First-principles data

- free pair of neutral titanium and rhenium atoms, lowest electronic state found, spin-unrestricted: scalar-relativistic Hartree-Fock (remark: unlike r2SCAN's) 2M_S at R = 0.35 Å 1
- α-Al2O3 [No. 167], phosphorus substituting for aluminum, charge +2, C3 symmetry, atom: the defect's P, with 6 O as neighbours: PBEsol at r2SCAN's lattice Einstein frequency along the stiffest axis (all other atoms fixed) 559 1/cm
- wurtzite GaN [No. 186], gallium self-interstitial, charge +2, spin 1/2, about C3v symmetry: r2SCAN on HSE06 geometries total net spin on gallium atoms 0.45 electrons, total net spin on nitrogen atoms 0.55 electrons
- dissociation of gaseous Ru(C2H4)(CO)3 into Ru(CO)3 and C2H4: r2SCAN-D4//ωB97X-D3(BJ) (remark: not checked against measurements) bond dissociation energy (BDE) at 0 K 1.60 eV